First-principles data

When cleavage along the (111) plane of AlP (F-43m) (stepped fracture surface, in-plane cell vectors of 7.74 and 7.74 Å at 60° to each other) is calculated with HSE06 on r2SCAN geometries (remark: not checked against measurements; may depend on the slab's thickness), the relaxed work of separation W_sep for the lowest-energy structure found with r2SCAN (both surfaces combined) is 2.36 J/m2.

We ran optB86b-vdW on r2SCAN geometries on solute Ir atoms in Ru (P6_3/mmc) (remark: the same calculation in r2SCAN missed its lab check on differences between solutes) and found that its activation energy for vacancy-mediated diffusion at equilibrium, referenced to the most stable site is 5.33 eV.

We ran DD-PBE0 on HSE06 geometries on Sb on La's site in hexagonal La2O3 (P-3m1) (charge +1, spin 1/2, about C3v symmetry, nucleus: O with 4 La at 2.35 to 2.48 Å, 3.99 Å from the atom with the most spin) (remark: this charge is never the stable one) and found that its isotropic ¹⁷O HFCC is -1.68 MHz, its electron–nuclear dipolar coupling constant T for ¹⁷O (A∥ = A_iso + 2T) is -1.20 MHz, its ¹⁷O nuclear quadrupole coupling e²Qq/h is -0.58 MHz and its net spin within the atom's Voronoi cell is 0.012 electrons.

When the reaction RhCp(CO)2* + O* → Rh(CO)2* + cyclo[CH(O)CHCHCHCH]* on Rh(211) precovered with 7.9 O per nm² (1.78 nm² cell) is calculated with r2SCAN+rVV10//rev-vdW-DF2 (remark: the same calculation in rev-vdW-DF2 missed its lab check on clean surfaces' barriers; the layer rearranges into a higher form than its reference, and a lower one may exist; an adsorbate's ring lies on the surface, and has nearly left its metal; the slab's lower magnetic state isn't used), the activation energy relative to the separately adsorbed reactants is 1.51 eV.

When an In atom (bonded to 5 O; to 6 O without the defect; 3.59 Å from the defect) at an O vacancy with one H 3.5 Å away (charge -1; as H on metal; the missing O was bonded to 1 Ga and 3 Zn; the metals nearest to the vacant site are Zn at 1.5 Å, Ga at 1.7 Å, Zn at 2.0 Å, In at 3.3 Å and Ga at 3.5 Å) in amorphous In-Ga-Zn-O (In:Ga:Zn = 3:2:1) is calculated with r²SCAN (remark: such values missed their lab check, which had only other elements; a learned potential made the glass; metals trap two of the electrons, and in HSE06 such forms are almost never as stable as charge +1; the sign means little, as η is near 1), the nuclear quadrupole interaction constant C_Q(¹¹⁵In) is 354 MHz and the EFG asymmetry parameter η is 0.98.

We ran r2SCAN+rVV10 on an F atom (in CF; bonded to C) of reacted CF2 (split into CF (on Hf and O) and F (on Hf)) on bare monoclinic-phase HfO2 (-111) substrate (surface coverage 0.76 nm⁻²) (remark: other products may be lower) and found that its internuclear distance of the fluorine-carbon bond is 1.33 Å and its z − z(top heavy atom of the adsorbate-free surface) is 2.2 Å.

When one Ti adatom on a single-layer h-BN sheet is calculated with r2SCAN+rVV10, the nearest-neighbor N distance at the lowest-energy site is 2.49 Å, the height above the topmost atom of the clean surface at the most stable adsorption site is 2.07 Å, the q_Bader at the most stable adsorption site is 0.38 e and the adatom local spin magnetic moment, magnitude, by Hirshfeld analysis at the energetically most favorable site is 3.23 μ_B.

When Al(C2H5)2Cp adsorbed on Al-terminated Ni2Al3(10-11) is calculated with detailed balance with unit sticking on rev-vdW-DF2 (remark: this method missed its lab check on binding energies; an adsorbate's ring lies on the surface, and has nearly left its metal; some starts fell apart, so it may be short-lived), the common logarithm of the desorption rate coefficient k_des in s⁻¹ at 200 °C is -3.1, the common logarithm of the desorption rate coefficient k_des in s⁻¹ at 300 °C is 0.7 and the common logarithm of the desorption rate coefficient k_des in s⁻¹ at 400 °C is 3.4.